Calculated properties

At the SevenNet-0 (machine-learned potential) level, Pb2Hg3Se5 in R3m shows a K_0 of 32 GPa.

At the SevenNet-l3i5 (machine-learned potential) level, Cu2CdSiO4 in C2/m shows a K_0 of 140 GPa.